{"compound": "HfSn2", "space_group": "P6_422, hexagonal", "method": "vdW-DF-cx", "D(E) averaged from about 0.2 eV below to about 0.2 eV above EF [states/eV per atom]": 0.396}